r²SCAN+rVV10 run on a-SiO2 (1.4 free OH nm⁻²), etch step (*O)3Si(OH) + HF(g) + HF(g) → (*O)2SiF(OH) + *OH + HF(g) (HF breaking the Si-O back bond, with a second HF as the proton's relay), at the Si that starts bonded to O at 1.62, O at 1.63, O at 1.65 and O at 1.66 Å, whose 1.66 Å bond breaks, 1.45 nm² cell (remark: one patch of a glass that a learned potential made; one site of one small amorphous model; the surface is metastable, as it has a lower form) finished: TS imaginary frequency (lower bound) = 459 1/cm
r²SCAN+rVV10 run on 4H-SiC(0001), with one H on each top Si atom, etch step (*C)3SiH + H2O(g) + H2O(g) → (*C)3Si(OH) + H2(g) + H2O(g) (H2O replacing H, with a second H2O as the proton's relay), 0.98 nm² cell (remark: on the hexagonally stacked one of this polytype's two terraces) finished: TS imaginary frequency (lower bound) = 901 1/cm
r²SCAN+rVV10 run on amorphous WO3 with 4.1 OH per nm² (a model of tungsten's native oxide), reaction MoCp2H2 → MoH(C5H5)2* + H* (MoCp2H2 = bis(cyclopentadienyl)dihydridomolybdenum), 1.46 nm² cell (remark: an unconfirmed saddle; one patch of a glass that a learned potential made) finished: lower bound on the imaginary frequency of the transition state = 332 1/cm
r²SCAN+rVV10 run on Cl-terminated Si0.5Ge0.5(100)-(2×1) with one Cl per dimer atom, etch step (*Ge)SiCl3 + *Ge-Cl → *Ge-*Ge + SiCl4(g), where the two that stay were already bonded before the step (SiCl4 leaving, with a neighbour's Cl; once the site has reacted with 2 HCl), at the Si that starts bonded to Cl at 2.03, Cl at 2.03, Cl at 2.04 and Ge at 2.43 Å, whose 2.43 Å bond breaks, 1.22 nm² cell (remark: includes the strain of a crowded layer; one random arrangement of the alloy; so low a frequency is only rough) finished: TS imaginary frequency (lower bound) = 115 1/cm
r²SCAN+rVV10 run on bare tetragonal SrTiO3(001), TiO2-ended, etch step *OH + *OH → *O + H2O(g) (H2O forming from OH and a neighbouring OH; once the site has reacted with 2 HF), 1.21 nm² cell finished: lower bound on the magnitude of the transition-state imaginary frequency = 409 1/cm
r²SCAN+rVV10 run on β-Si3N4(0001) with 6.0 NH2 and 6.0 NH per nm², etch step (*N)2(*NH)SnF + HF(g) → (*N)2SnF2···*NH2 (HF adding across the Sn-N back bond (to *NH); Sn in place of the reacting Si atom), 1.50 nm² cell (remark: the saddle may be that of another motion; so low a frequency is only rough) finished: TS imaginary frequency (lower bound) = 52 1/cm
r²SCAN+rVV10 run on H:Si(110) surface, reaction GaCH3(g) + H* → GaH(CH3)* (insertion in a surface bond) at a surface Si atom, 1.25 nm² cell (remark: so low a frequency is only rough) finished: TS imaginary frequency (lower bound) = 142 1/cm
r²SCAN+rVV10 run on Mo(110) (clean surface), reaction C5H7O2* + H2 → Hacac + H* at a full inhibitor layer of acetylacetone (enol) (bound by Hacac → C5H7O2* + ½ H2; 3.3 per nm²), 1.54 nm² cell finished: lower bound on the imaginary frequency of the transition state = 807 1/cm, ΔZPE‡ relative to the separated reactants = 0.10 eV
r²SCAN+rVV10 run on bare amorphous InGaZnO4, etch step COF2(g) → COF (on 1 Ga and 1 O) + F (on 2 Zn) (COF2 breaking its C-F bond), 1.16 nm² cell (remark: one patch of a glass that a learned potential made; the saddle covers only a later part of the step; so low a frequency is only rough) finished: TS imaginary frequency (lower bound) = 62 1/cm
r²SCAN+rVV10 run on bare Ru(0001), reaction C3H8ClSi* + H2 → SiMe3Cl + H* at a full inhibitor layer of chlorotrimethylsilane (bound by SiMe3Cl → SiC3H8Cl* + ½ H2; 1.9 per nm²), 1.57 nm² cell (remark: some of the layer's molecules broke further as it was packed; the reference surface relaxed to a lower form; the surface rearranged as it relaxed) finished: lower bound on the imaginary frequency of the transition state = 1022 1/cm, ΔZPE‡ relative to the separated reactants = 0.06 eV
r²SCAN+rVV10 run on bare W(110), reaction RuCpEt(CO)2 → Ru(C5H5)Et(CO)* + CO* (RuCpEt(CO)2 = dicarbonyl(cyclopentadienyl)(ethyl)ruthenium), 1.13 nm² cell (remark: an unconfirmed saddle) finished: lower bound on the imaginary frequency of the transition state = 195 1/cm
r²SCAN+rVV10 run on TiN(111), with a full layer of O in the places of the next N, and H on one O in three, reaction O-H* + HfCp2Me2 → O-Hf(C5H5)2Me* + CH4 (HfCp2Me2 = bis(cyclopentadienyl)dimethylhafnium), 0.93 nm² cell finished: lower bound on the imaginary frequency of the transition state = 1134 1/cm, ΔZPE‡ relative to the separated reactants = -0.08 eV
r²SCAN+rVV10 run on bare Pt(111), reaction Ru(chd)(CO)3 → Ru(chd)(CO)2* + CO* (Ru(chd)(CO)3 = tricarbonyl(1,3-cyclohexadiene)ruthenium), 1.07 nm² cell (remark: its electronic state is in doubt) finished: lower bound on the imaginary frequency of the transition state = 110 1/cm, ΔZPE‡ relative to the separated reactants = -0.01 eV
r²SCAN+rVV10 run on amorphous HfO2 with 6.7 OH per nm², reaction Hf(NMe2)4 → Hf(NMe2)3* + NMe2* (Hf(NMe2)4 = tetrakis(dimethylamido)hafnium), 1.19 nm² cell (remark: one patch of a glass that a learned potential made) finished: lower bound on the imaginary frequency of the transition state = 74 1/cm
r²SCAN+rVV10 run on Ge(100)-(2×1), with one H on each dimer atom, etch step (*Ge)2(*GeH)GeH + CF2(g) → (*Ge)2GeH-CF2-*GeH (CF2 inserting into the Ge-Ge dimer bond), 1.28 nm² cell (remark: so low a frequency is only rough) finished: TS imaginary frequency (lower bound) = 151 1/cm